DFT results

[GGA-PBEsol] Ge diffusion along the coincidence interface of Cu(111) with Si-terminated 3C-SiC(111), matched at 13:9 surface cells, rotated by 13.9°, SiC strained by -1.4% and -1.4% (remark: the same calculation in r2SCAN missed its lab check; an idealized interface): Ea along [1̄01], with any defect formation energy included = 1.94 eV, Ea along [12̄1], with any defect formation energy included = 1.94 eV, change in diffusion activation energy from bulk to boundary (direction of lowest activation energy) = 0.06 eV, difference between grain-boundary and bulk activation energies plus segregation energy (lowest-barrier direction) = -0.27 eV
[r²SCAN+rVV10] B diffusion along the coincidence interface of Rh(111) with two sheets of graphene, matched at 13:16 surface cells, rotated by 13.9°, graphene strained by -1.6% and -1.6% (remark: the same calculation in r2SCAN missed its lab check; an idealized interface): Ea along [1̄01], with any defect formation energy included = 0.69 eV, Ea along [12̄1], with any defect formation energy included = 0.69 eV, change in diffusion activation energy from bulk to boundary (direction of lowest activation energy) = -1.54 eV, difference between grain-boundary and bulk activation energies plus segregation energy (lowest-barrier direction) = -2.03 eV